rev-vdW-DF2//r²SCAN+rVV10 predicts that CHF<sub>3</sub> on a Si(100)-(2×1) slab whose dimer atoms each carry one F (undissociated, 0.85 molecules/nm²) (remark: not checked against measurements) has an adsorption energy (negative if bound) of -0.24 eV.
r²SCAN+rVV10 predicts that wurtzite AlN with Zn on 8.33% of the cation sites and Hf on 8.33% of the cation sites ((0001) film at 0% biaxial strain, one quasi-random Al40Zn4Hf4N48 cell) has a density of 4.353 g/cm³, an effective polar phonon frequency (perpendicular to c) of 636 cm-1 and an effective polar phonon frequency (along c) of 534 cm-1.